DFT results

CdRb2FCl3 [Immm] / DFT (LDA) / hole eff. mass (directional harmonic avg.) 0.925 m_0
SrNaSCl [R3m] / DFT (LDA) / hole eff. mass (directional harmonic avg.) 1.397 m_0
B2NP [P-4m2], (001)-plane biaxial strain: +0.8% / GFN1-xTB (tight binding) / hole eff. mass (directional harmonic avg.) 0.408 m_0 / total energy per atom referenced to zero strain 1.670 meV per atom / mean biaxial stress (tension positive) 3.725 GPa
CdMgLi2Sb2 [P-4m2] / DFT-PBEsol / hole eff. mass (directional harmonic avg.) 0.165 m_0 / polycrystalline shear modulus in the Voigt-Reuss-Hill approximation 25.43 GPa / Hill-averaged Young's modulus 63.27 GPa / stiffness matrix element C11 79.10 GPa / stiffness matrix element C12 17.70 GPa
Hg2Mg4TeS5 [P1] / DFT (r2SCAN) / hole eff. mass (directional harmonic avg.) 0.515 m_0 / largest normal-mode wavenumber at the simulation cell's Brillouin-zone center 360.8 1/cm / mixing energy relative to Mg2HgTe3 and Mg2HgS3 in the Cc structure 27.69 meV per atom
BiIn2LaS4 [P2/m] / LMBJ / hole eff. mass (directional harmonic avg.) 0.548 m_0
KPS2 [P-3m1] / DFT-PBEsol / hole eff. mass (directional harmonic avg.) 0.741 m_0 / polycrystalline shear modulus in the Voigt-Reuss-Hill approximation 33.64 GPa / Hill-averaged Young's modulus 83.16 GPa / stiffness matrix element C11 101.9 GPa / stiffness matrix element C12 26.17 GPa
AsP5 [Cm] / rVV10 (remark: doubtful: the gap is so narrow that the bands may be inverted) / hole eff. mass (directional harmonic avg.) 0.457 m_0
Ag2NbAsO6 [P-1] / TASK / hole eff. mass (directional harmonic avg.) 3.101 m_0
Zn6S3SeTe2 [P3m1] / r2SCAN+rVV10 / hole eff. mass (directional harmonic avg.) 0.316 m_0
Pb5ZnS3Se3 [R3] / DFT (r2SCAN) / hole eff. mass (directional harmonic avg.) 0.731 m_0
Zn5Se4Te [R3m] / TASK / hole eff. mass (directional harmonic avg.) 0.356 m_0
FrBiF6 [R-3] / SOGGA (remark: doubtful) / hole eff. mass (directional harmonic avg.) 3.868 m_0
SnPb3Te4 [C2/m] / DFT (LDA) (remark: doubtful) / hole eff. mass (directional harmonic avg.) 0.057 m_0
LaCsSeTe [R3m] / DFT (LDA) / hole eff. mass (directional harmonic avg.) 0.563 m_0
ZnScInO4 [R3m] / LMBJ / hole eff. mass (directional harmonic avg.) 2.143 m_0
GaIn2AlS2Se4 [P1] / TASK / hole eff. mass (directional harmonic avg.) 1.346 m_0
Al6N5P [P31m] / r2SCAN+rVV10 (remark: doubtful) / hole eff. mass (directional harmonic avg.) 0.859 m_0
GdKPo2 [P63/mmc] / hybrid DFT (HSE06) / hole eff. mass (directional harmonic avg.) 0.284 m_0 / highest spin moment of any atom 7.066 μ_B
Cs2NaKSe2 [P4mm] / DFT (r2SCAN) / hole eff. mass (directional harmonic avg.) 1.783 m_0 / median photon energy hν for optical transitions 5.329 eV
AgLa2NaTe4 [P2/m] / DFT (r2SCAN) (remark: doubtful) / hole eff. mass (directional harmonic avg.) 0.562 m_0
HfPb2GeO8 [Cmm2] / DFT (r2SCAN) / hole eff. mass (directional harmonic avg.) 1.857 m_0
In2MgSiO6 [R3] / DFT (r2SCAN) / hole eff. mass (directional harmonic avg.) 4.308 m_0
LiNa5Cl3Br3 [P1] / DFT-PBEsol (remark: doubtful) / hole eff. mass (directional harmonic avg.) 2.341 m_0
InYSe3 [R3c] / BEEF-vdW / hole eff. mass (directional harmonic avg.) 0.723 m_0
ZrSrP2O8 [P-3] / vdW-DF3-opt1 (remark: doubtful: this method may have relaxed the cell to another structure than the given one) / hole eff. mass (directional harmonic avg.) 2.288 m_0
AgFr4Br3 [Cmmm] / MS0 (remark: doubtful) / hole eff. mass (directional harmonic avg.) 1.750 m_0
PbSrCl4 [P4/mmm] / rSCAN / hole eff. mass (directional harmonic avg.) 1.333 m_0
RuRb2O2Cl4 [I4/mmm] / DFT (LDA) (remark: doubtful) / hole eff. mass (directional harmonic avg.) 2.387 m_0
Ca2S3O3 [C2] / DFT-PBEsol / hole eff. mass (directional harmonic avg.) 0.793 m_0 / largest normal-mode wavenumber at the simulation cell's Brillouin-zone center 779.6 1/cm
ScLi2RbSb2 [P-3m1] / AM05 / hole eff. mass (directional harmonic avg.) 0.351 m_0
Hg2Cd2SSeTe2 [Amm2] / hybrid DFT (HSE06) / hole eff. mass (directional harmonic avg.) 0.137 m_0 / mixing energy relative to Hg4SSeTe2 and Cd4SSeTe2 in the Amm2 structure 0.328 meV per atom